Simulation summary

We ran PET-OMat-S (machine-learned potential) on IrAl₆Si₂ (P6̄2m, No. 189) and found that its B_0 is 96 GPa.
When Fe₃Co₄ (I4/mmm, No. 139) is calculated with EAM (force field), the B_0 is 191 GPa.
When W₂Mo₅ (I4/mmm, No. 139) is calculated with PBEsol, the B_0 is 292 GPa.
When PbGe₄ (Imm2, No. 44) is calculated with PET-OMAD-S (machine-learned potential), the B_0 is 51 GPa.
When K2CuAgHf2S6 (Amm2) is calculated with PET-OMat-S (machine-learned potential), the B_0 is 38 GPa.
When ZnCdHg₆Te₈ (Pm, No. 6) is calculated with PET-MAD-S 1.6 (machine-learned potential), the B_0 is 40 GPa.
We ran MEAM (force field) on Ag₅Cu₄ (Fmmm, No. 69) and found that its B_0 is 122 GPa.
When AlGa₃Ge₂O₁₀ (Cm, No. 8) is calculated with MACE-MPA-0+D3(BJ) (machine-learned potential), the B_0 is 182 GPa.